First-principles data

amorphous InGaZnO4 (cooled at 3 K/ps), Zn atom (bonded to 4 O at 1.89 to 2.09 Å), defect-free, quenched sample 2 by r²SCAN with semicore states (remark: such values missed their lab check; a learned potential made the glass) -> quadrupole coupling C_Q of ⁶⁷Zn 21.5 MHz
amorphous SiO2 with 4.1 OH/nm², reaction O-H* + Ru(EtCp)(NC4H4) → O-Ru(NC4H4)* + EtCpH (Ru(EtCp)(NC4H4) = (ethylcyclopentadienyl)(pyrrolyl)ruthenium), 1.45 nm² cell by rev-vdW-DF2//r²SCAN+rVV10 (remark: not checked against measurements; one patch of a glass that a learned potential made; the reference surface relaxed to a lower form; the slab has a lower form) -> reaction energy (from the separated reactants to the adsorbed products) 0.10 eV, reaction energy (from the separated reactants to the separated products) 2.21 eV, reaction energy (from the separated reactants to the separated products, with the surface annealed) 1.74 eV, desorption energy of the gaseous product 2.11 eV
surface reaction SiH3SiH2SiH2(ad) → SiH3SiH2(ad) + SiH2(ad) on Si-terminated MoSi2(10-11) (hexagonal phase) by optB88-vdW//rev-vdW-DF2 (remark: the same calculation in rev-vdW-DF2 missed its lab check; a bond is so stretched that an adsorbate may be little more than its pieces; the saddle has no imaginary mode on a rigid slab; a lower path, on which other bonds change too, may exist; the barrier may be far too high, as the path may not begin at the reactant's lowest pose) -> activation barrier from the adsorbed reactant 0.47 eV
anatase TiO2 (112) (bulk I41/amd, free-standing slab, 6 cation layers), with 1 × (3 O replaced by 2 N) on each face per 29 Å² cell by one-shot HSE06 on r²SCAN+rVV10 orbitals and geometries (remark: this method missed its lab check; the k-mesh can miss a band edge) -> ionisation energy (from the bulk band edge, mean of both faces) 7.79 eV